{"compound": "w-AlN with 6.25% Zr and 2.08% compensating vacancies on the cation sublattice", "system": "(0001) film at -3% biaxial strain, one quasi-random Al44Zr3N48 cell, single domain", "method": "GGA-PBEsol", "remark": "not checked against measurements", "piezoelectric constant e33 [C/m²]": 2.01, "piezoelectric constant e31 [C/m²]": -0.92, "piezoelectric constant e15 [C/m²]": -0.55, "piezoelectric constant e31,f of a clamped film [C/m²]": -1.66}
{"compound": "non-crystalline In-Ga oxide of metal composition In:Ga = 1:5", "system": "O atom (of those within 4 Å) whose 1s level changes most at an O vacancy holding one H (charge +1)", "method": "HSE06 ΔSCF on r²SCAN geometries", "remark": "not checked against measurements; a learned potential made the glass; without the cell's charged background, about 0.2 eV higher per unit of positive charge; some sites include a lasting rearrangement of the glass", "core-level O 1s binding-energy shift (relative to its element's mean in the defect-free film, mean over 6 sites) [eV]": 0.29, "core-level O 1s binding-energy shift (relative to its element's mean in the defect-free film, lowest of 6 sites) [eV]": -0.50, "core-level O 1s binding-energy shift (relative to its element's mean in the defect-free film, highest of 6 sites) [eV]": 0.65}
{"compound": "AlN (wurtzite), Ca content 12.5% and Sn content 12.5% of cation sites", "system": "stress-free, one quasi-random Al36Ca6Sn6N48 cell", "method": "r²SCAN+rVV10", "mean Born effective charge of N (perpendicular to c) [e]": -2.60, "mean Born effective charge of N (along c) [e]": -2.71}
{"compound": "amorphous phase of In-Ga-Zn-O with 5:1:6 cation stoichiometry", "system": "Zn atom (with a share of the trapped electrons; neighbours O at 1.93, 2.03 and 2.08 Å; nearest metal In at 2.59 Å; 4.19 Å from the defect) at interstitial H (charge -1; as a hydroxyl; nearest metals In at 2.6 Å, Zn at 2.6 Å, In at 2.7 Å, Zn at 2.7 Å and In at 2.8 Å)", "method": "r²SCAN ΔSCF", "remark": "not checked against measurements; a learned potential made the glass; the structure isn't a minimum in HSE06; it may ionize in a larger cell; metals trap two of the electrons, and in HSE06 such forms are almost never as stable as charge +1; without the cell's charged background, about 0.2 eV higher per unit of positive charge", "core-level Zn 2p binding-energy shift (relative to its element's mean in the defect-free film) [eV]": 0.11}
{"compound": "pair of neutral Be and S atoms in vacuum", "system": "lowest electronic state found", "method": "scalar-relativistic r²SCAN", "energy of the next electron configuration found above the lowest (0.07 Å apart) [eV]": 0.10, "energy of the next electron configuration found above the lowest (0.1 Å apart) [eV]": 0.53}
{"compound": "aqueous-phase silicon–nitrogen bond scission by OH⁻ in silicon oxynitride modeled as the Si(OSiH3)(NH2)2-NHSiH3 cluster", "system": "3 further explicit waters, etchant at 1 mol/L, an alternative to the lowest path found, associative path", "method": "PBE0-D3(BJ)/SMD//B3LYP-D4", "remark": "this method missed its lab check; ωB97M-V's Si-N barriers are far below those from measured etch rates", "Gibbs energy barrier at 25 °C (largest rise from the reactants or any minimum reached first) [kJ/mol]": 57.8}
{"compound": "gas-phase conversion of Si(CH3)4 to Si(CH3)3(OCHO) via protonolysis by HCOOH with release of CH4", "method": "PW6B95-D3(BJ)//ωB97X-D3(BJ)", "reaction enthalpy at 298 K [kJ/mol]": -111.4}
{"compound": "Me2NNH2 adsorbed on hydroxylated α-Al2O3(0001), with 15.3 bridging OH per nm²", "system": "coverage 0.73 per nm², intact", "method": "r²SCAN+rVV10", "shortest hydrogen bond (O-H···N, from the surface's H to the acceptor) [Å]": 1.79, "largest change in N-H bond length on adsorption [Å]": 0.011}
{"compound": "gaseous SnMeF⁻", "system": "doublet, anion of: fluoro(methyl)tin", "method": "ωB97X-D3(BJ)", "Sn-C distance [Å]": 2.227, "Sn-F distance [Å]": 2.043, "C-Sn-F angle [degrees]": 92}
{"compound": "amorphous-phase InGaZnO4", "system": "O atom (bonded to 2 In and 1 Ga; 2.55 Å from the defect) at interstitial H (charge -1; as H on metal; nearest metals Zn at 1.7 Å, In at 1.8 Å, Ga at 2.9 Å, Zn at 3.0 Å and In at 3.2 Å)", "method": "r²SCAN", "remark": "not checked against measurements; a learned potential made the glass; usually not the lowest form at this charge; includes a lasting rearrangement of the glass; without the cell's charged background, about 0.2 eV higher per unit of positive charge; with the core hole its sign may differ", "initial-state O 1s binding-energy shift (relative to its element's mean in the defect-free film) [eV]": -0.45, "initial-state O 1s binding-energy shift (relative to the same atom without the defect) [eV]": -0.34}
{"compound": "RuLuB4", "space_group": "Pbam, No. 55", "system": "r2SCAN structure, axes c < a < b", "method": "LAK + Boltzmann transport with a constant mean free path", "remark": "the same calculation in r2SCAN missed its lab check", "apparent carrier density from the size of the mean Hall coefficient at 295 K [×10²² cm⁻³]": 0.976, "Hall mobility at 295 K per nm of mean free path [cm²/(V s)]": 2.05}
{"compound": "RuCpEt(CO)2 adsorbed on hydroxylated monoclinic HfO2(-111), with 2.3 terminal OH and 2.3 bridging OH per nm²", "system": "coverage 0.76 per nm², intact", "method": "HSE06-D3//r²SCAN+rVV10", "remark": "not checked against measurements", "adsorption energy (negative if bound) [eV]": -1.30}